Simulation summary

crystal & symmetry & system & method & remark & result \\
\hline
monoclinic HfZrO$_4$ & No. 7 & hydrogen interstitial complexed with a scandium substitutional on hafnium (H$_{i}$–Sc$_{Hf}$), polar o-phase, Hf/Zr on alternating (001) planes, q = 0, defect point group C1 & RPBE at r2SCAN's lattice & - & bond length H-O (at the defect) 0.977 Å; distance H···O (to the nearest acceptor that the defect's H faces) 2.045 Å \\
ferroelectric orthorhombic HfO$_2$ & - & oxygen self-interstitial complexed with a hydrogen interstitial (O$_{i}$–H$_{i}$), charge state +1, 3-fold coordinated O site, C1 symmetry & PBEsol at r2SCAN's lattice & the structure may be metastable in r2SCAN & bond length H-O (at the defect) 0.987 Å; distance H···O (to the nearest acceptor that the defect's H faces) 2.083 Å; bond length O-O (at the defect) 1.447 Å \\
rutile TiO$_2$ & No. 136 & hydrogen interstitial complexed with a hydrogen interstitial (H$_{i}$–H$_{i}$), C1-symmetric defect with net charge +2 & PBEsol at r2SCAN's lattice & the perfect host has unstable modes in r2SCAN & bond length H-O (the shortest at the defect) 0.996 Å; distance H···O (to the nearest acceptor that the other of the defect's two H faces) 2.014 Å; bond length H-O (the 2nd shortest at the defect) 0.997 Å; distance H···O (to the nearest acceptor that one of the defect's two H faces) 1.968 Å \\
beta-Ga2O3 & C2/m & Al on Ga's site next to interstitial H, charge +1, at a 6-fold site of Ga, Cs symmetry & r2SCAN meta-GGA & - & bond length H-O (at the defect) 0.973 Å; distance H···O (to the nearest acceptor that the defect's H faces) 2.2 Å; mean distance from Al to 3 O neighbours (for the defect's Al) 1.888 Å; net spin moment 0 μB \\
quartz (SiO$_2$) & No. 154 & hydrogen interstitial complexed with a tin substitutional on silicon (H$_{i}$–Sn$_{Si}$), C1-symmetric defect with net charge +1 & RPBE at r2SCAN's lattice & - & bond length H-O (at the defect) 0.995 Å; distance H···O (to the nearest acceptor that the defect's H faces) 2.005 Å \\
monoclinic InGaZnO$_4$ & No. 10 & hydrogen interstitial complexed with a lithium substitutional on zinc (H$_{i}$–Li$_{Zn}$), row-ordered Ga/Zn, charge state 0, C1 symmetry & HSE06 at r2SCAN's lattice & - & bond length H-O (at the defect) 0.993 Å; distance H···O (to the nearest acceptor that the defect's H faces) 1.689 Å; bond length Li-H (at the defect) 1.827 Å \\